| crystal | case | functional | remark | core-level Hf 4f7/2 binding-energy shift (relative to the substrate's own line) [eV] |
|---|---|---|---|---|
| amorphous HfO2 with 6.7 F per nm² | surface Hf atom (bonded to 4 O and F, and to 2 F of the adsorbate; 3.3 Å below the adsorbate-free surface's top heavy atom) beside reacted NF3 (split into NO (with O from the slab, with no bond to the surface) and 3 × F (on Hf)), coverage 0.84 per nm² | HSE06 ΔSCF on r2SCAN+rVV10 geometries | its lab check passed, but had no case like this; one small patch, and a learned potential made the glass; the surface is metastable, as it has a lower form; other products may be lower; less sure for a transition metal in a compound | 0.38 |